compound	space group	functional	calculated bandgap energy [eV]
VMoS₄F	P-1, triclinic	r²SCAN+rVV10	0.43